Q: What does r²SCAN give for alpha-Ti [P63/mmc] (at 600 K)?
A: The frequency ω at which the normalized cumulative κ$_L$ reaches 50% is 154 cm⁻¹ and the frequency ω at which the normalized cumulative κ$_L$ reaches 90% is 219 cm⁻¹.

Q: What does r²SCAN give for MnRh$_2$S$_4$ [Fd$\bar{3}$m] (300 K)?
A: The frequency ω at which the normalized cumulative κ$_L$ reaches 50% is 61 cm⁻¹ and the frequency ω at which the normalized cumulative κ$_L$ reaches 90% is 117 cm⁻¹.